Computed values

Compound; Case; Method; Remark; Infrared intensity I⊥ (per cell, field perpendicular to the surface plane) [km/mol]
otherwise H-passivated (110) surface of Si; band of the umbrella of SiH3 bonded to Si (one mode per cell) at the reacting site after the step Si2H6(g) → Si2H5* + H* (at two bonded surface atoms (bare Si and bare Ge)), 1.3 nm² cell; rev-vdW-DF2; "not checked against measurements; the product may have lower forms"; 28